Calculated properties

Task: estimate the optB88-vdW//rev-vdW-DF2 result for SiCl4 adsorbed on Si-terminated PtSi(011) (axes b < a < c) (remark: the same calculation in rev-vdW-DF2 missed its lab check on binding energies).
Answer: harmonic Gibbs free energy of adsorption at 10 Pa and 200 °C 0.66 eV, harmonic Gibbs free energy of adsorption at 10 Pa and 300 °C 0.89 eV and harmonic Gibbs free energy of adsorption at 10 Pa and 400 °C 1.12 eV